First-principles data

[one-shot HSE06 on r2SCAN+rVV10 orbitals and geometries] a free-standing (101) film of 6 cation layers cut from tetragonal (P42/nmc) ZrO2, indexed on a 3.6 × 3.6 × 5.2 Å cell, bare, doped with 1 Si for Zr per 45 Å² cell, dopants in the middle layers (remark: not checked against measurements): energy to dissolve Si, consuming low cristobalite and producing monoclinic ZrO2 = 1.106 eV per Si
[HSE] c-Si, substitutional Cr dopant (Cr_Si), charge -1, spin 3/2, about C3v symmetry, nucleus: Cr with 4 Si at 2.43 Å, part of the defect and with the most spin (remark: transition-metal guests' couplings missed their lab check; the orbital term is left out, and may be large): ⁵³Cr hyperfine tensor eigenvalue with the smallest absolute value = 1.59 MHz, ⁵³Cr A-tensor principal component of second-largest magnitude = 13.2 MHz, largest-magnitude principal HFCC Aii(⁵³Cr) = 13.2 MHz, core-polarization contribution to the ⁵³Cr isotropic hyperfine constant = 63.7 MHz
[PBE0-D3(BJ) on r2SCAN+rVV10 geometries] amorphous Si44O66 (SiOₓ, x = 1.5), reaction Si-O + H2O → Si-OH + H-O of one molecule with one Si-O bond, at one 1.64 Å bond picked as typical, with the attacked Si bonded to 4 O, and the leaving O to 2 Si at an angle of 124° to the bond (remark: the same calculation in r2SCAN+rVV10 missed its lab check on reaction energies; the glass is a bond-switching model): energy of reaction from the separated gas molecule and glass, negative when energetically favored = 0.75 eV
[rev-vdW-DF2//r2SCAN+rVV10] amorphous HfO2 with 6.7 OH per 100 Å² of surface, reaction pyrrole → NC4H4* + H* (by N-H scission), 1.19 nm² cell (remark: not checked against measurements; one patch of a glass that a learned potential made): reaction energy to the adsorbed products relative to the separated reactants (annealed surface) = -0.45 eV
[HSE06 on r2SCAN+rVV10 geometries] polar orthorhombic (Pca21) Hf0.5Zr0.5O2 with Ge on 6.25% of the cation sites, clamped to the polar phase's (111) plane at 0% biaxial strain, in its own lowest orientation, one quasi-random Hf15Zr15Ge2O64 cell (remark: not checked against measurements): computed band gap (counting any defect levels) = 5.56 eV
[r²SCAN] beta-Si3N4, B-H pair (B_Si–H_i), charge 0, C1 symmetry, local vibrational mode: the 2nd highest of 4, a bend or wag of H across its bond to N: fractional contribution of the defect's hydrogen atom to the kinetic energy of the mode = 0.66, mode kinetic energy fraction on N at 1.01 Å from the defect's H = 0.20, fractional contribution of the defect's boron atom to the kinetic energy of the mode = 0.04, tilt of the defect H atom's oscillation direction away from the c-axis = 88 degrees
[GGA-PBEsol] monoclinic P21/c HfO2 with 6.25% cation-site Er doping and 1.56% of O sites vacant for charge compensation, stress-free, one quasi-random Hf30Er2O63 cell (remark: not checked against measurements): pseudocubic lattice parameter, shortest axis = 5.129 Å, middle pseudocubic lattice parameter = 5.183 Å, long-axis lattice parameter of the pseudocubic cell = 5.294 Å
[r²SCAN] ZrO2:Ni (Pca2₁, 9.38% cation-site substitution, 4.69% of O sites vacant for charge balance), stress-free, one quasi-random Zr29Ni3O61 cell, single domain, axis 1 the long one and 3 along the polarization as counted from fluorite (remark: not checked against measurements): d33 = -0.7 pm/V, d31 = 1.9 pm/V, d32 = -4.2 pm/V, d15 = 2.5 pm/V, d24 = 15.3 pm/V, effective piezoelectric coefficient d33,f of a clamped film along c = -1.71 pm/V
[r2SCAN+rVV10] MoO2Cl2 on amorphous InGaZnO4 with 6.9 OH/nm², coverage 0.86 per nm², intact (remark: partly dissociated, with a bond stretched by over 18%; one small patch, and a learned potential made the glass; the surface is metastable, as it has a lower form; at best metastable, as a reacted form is lower in r2SCAN+rVV10; a bond of the surface opens): E_def,surf = 3.63 eV, molecular deformation energy on adsorption = 3.23 eV, interaction term of the adsorption energy, with adsorbate and surface in their deformed geometries = -8.77 eV, nonlocal dispersion component of E_ads = -0.50 eV, ΔE_ZPE on adsorption = 0.04 eV, highest harmonic wavenumber of the adsorbate = 963 cm^-1
[rev-vdW-DF2//PBE0-D3(BJ)] the gas-phase reaction Co(acac)2 → Co(acac) + acac, acac: acetylacetonate (remark: not checked against measurements): ΔrH(298 K) = 390.7 kJ/mol
[r²SCAN] polar orthorhombic ZrO2 containing Si on 6.25% of cation sites and uncompensated V_O on 3.12% of O sites, stress-free, one quasi-random Zr30Si2O62 cell, single domain, axis 1 the long one and 3 along the polarization as counted from fluorite (remark: not checked against measurements): stiffness matrix element C44 = 76 GPa, stiffness matrix element C55 = 49 GPa, stiffness matrix element C66 = 88 GPa
[r2SCAN with HSE06 band edges] Si2ON2 (Cmc21), Si-site Mn (Mn_Si) (remark: such peaks were too low in GaN; this method missed its lab check on levels): PL peak position for radiative electron capture by the 0 charge state = 3.02 eV
[RPBE on rescaled PBEsol geometries] Ru (P63/mmc), A-B-A-B sequence of close-packed steps on the (0001)-oriented surface, unreconstructed, one layer high, from the vicinal (01-14) surface with terraces 4.7 Å wide, mean of two alternating steps (remark: the same calculation in r2SCAN+rVV10 missed its lab check): formation energy per step-edge period = 528 meV, formation energy per unit length of step edge = 193.6 meV/Å
[DFT-LDA] TiO2 in the rutile structure with Ta on 1 of the Ti sites and N on 1 of the O sites in 8 formula units, lowest arrangement found, stress-free, space group Cm, the ideal rutile cell's axes a ≤ b (remark: the same calculation in r2SCAN+rVV10 missed its lab check; undoped rutile TiO2 comes out much too soft): polar soft-mode frequency ωSM along a = 84 cm^-1, ω_soft (E ∥ b) = 84 cm^-1, soft phonon frequency for polarization along c = 99 cm^-1, soft-mode share of the a-axis lattice permittivity = 0.15, soft-mode fraction of the ionic dielectric constant along b = 0.15, soft-mode fraction of the ionic dielectric constant along c = 0.29
[rev-vdW-DF2//r2SCAN+rVV10] amorphous TiO2 with 4.1 OH per nm², reaction O-H* + Ru(EtCp)(NC4H4) → O-Ru(NC4H4)* + EtCpH (Ru(EtCp)(NC4H4) = (ethylcyclopentadienyl)(pyrrolyl)ruthenium), 1.46 nm² cell (remark: not checked against measurements; one patch of a glass that a learned potential made): ΔE_rxn (separated reactants → adsorbed products) = 0.09 eV
[ωB97X-D3(BJ)] gaseous c-C2H4O⁻, doublet, rearranged, anion of: ethylene oxide (remark: the ion is at best metastable): Hirshfeld charge on O = -0.54 e, net Hirshfeld spin population at the O site = 0.22